{"formula": "cubic titanium nitride", "sg": "Fm-3m, no. 225", "case": "adsorbed atomic C on the (100) surface, unreconstructed, with the step along [010], on the vicinal (501) surface with terraces 10.5 Å wide, one C per 8.4 Å of step, with C in the terrace's middle, bonded to 1 N of the terrace and 1 Ti of the terrace", "xc": "PBEsol", "height h above the ideal (unrelaxed) terrace [Å]": 1.12, "nearest C–N separation [Å]": 1.32}